At the r²SCAN+rVV10 level, the (11-20) surface of K4MgF6 (R-3c) shows an IP of 6.51 eV.
According to r²SCAN+rVV10, Q-phase NbNaO3(100) has an IP of 5.52 eV.
At the r²SCAN+rVV10 level, InNaS2(10-14) (R-3m) shows an IP of 5.63 eV.
According to r²SCAN+rVV10, Cs2GeO2(011) (P-1) has an IP of 2.34 eV.
At the r²SCAN level, gamma-Y2Si2O7(010) (P21/c) shows an IP of 6.67 eV.
According to r²SCAN, brannerite V2CdO6(10-1) has an IP of 7.40 eV.
According to r²SCAN, delafossite AlCuO2(01-12) (R-3m) has an IP of 4.76 eV.
According to r²SCAN, GaCdPS(11-20) (R3m) has an IP of 5.76 eV.
According to r²SCAN, ZnCd3O4(210) (Pmn21) has an IP of 5.68 eV.
At the r²SCAN level, NbBiBa2O6(11-20) (R-3) shows an IP of 5.65 eV.
According to r²SCAN, the (100) surface of Y(TeO3)F (P21/m) has an IP of 6.99 eV.
According to r²SCAN, ZnHgCa2S4(101) (I-42m) has an IP of 5.75 eV.
According to r²SCAN, BaTeO3(001) (P21/m) has an IP of 5.34 eV.
At the r²SCAN level, the (110) surface of CuHg2AlTe4 (Pmn21) shows an IP of 5.09 eV.
Measurements on C60 (fullerite, Fm-3m) find an ionisation energy of 6.2 eV (UPS). According to r²SCAN+rVV10, the (10-14) surface of rhombohedral C60 polymer (C) (R-3m) has an IP of 5.36 eV.
According to r²SCAN, elpasolite-type N2H8NaInF6(210) has an IP of 8.28 eV.
According to r²SCAN+rVV10, Ga4LiNa3Se6(131) (C2/m) has an IP of 4.88 eV.
According to r²SCAN+rVV10, As4Se3(011) (Pnma) has an IP of 5.60 eV.
At the r²SCAN level, the (0001) surface of Ba3(AsO4)2 (R-3m) shows an IP of 4.88 eV.
According to r²SCAN, the (110) surface of BaAuO2 (C2/m) has an IP of 2.72 eV.
At the r²SCAN level, Al2CaAs2(10-14) (R-3m) shows an IP of 3.51 eV.
At the r²SCAN+rVV10 level, MgBa4Si2N6(011) (Fddd) shows an IP of 1.94 eV.
At the r²SCAN+rVV10 level, α-LiFeO2-type InLiO2(100) shows an IP of 5.65 eV.
At the r²SCAN level, TiPb3O5(101) (P21) shows an IP of 5.53 eV.
According to r²SCAN+rVV10, SnPbS2(001) (P21/m) has an IP of 3.87 eV.
At the r²SCAN level, Ga2GeO5(110) (Pnnm) shows an IP of 7.91 eV.
According to r²SCAN, stannite-type HgCu2SiTe4(001) has an IP of 4.74 eV.
According to r²SCAN, HgMgS2(001) (P-4m2) has an IP of 6.31 eV.
According to r²SCAN+rVV10, C4S2F12(100) (P21/c) has an IP of 8.22 eV.
According to r²SCAN, perovskite GaLuO3(121) (Pnma) has an IP of 6.57 eV.
At the r²SCAN+rVV10 level, CdHg2Te2Se(100) (Cmc21) shows an IP of 5.45 eV.
According to r²SCAN, CuNaTe(10-11) (P63/mmc) has an IP of 3.62 eV.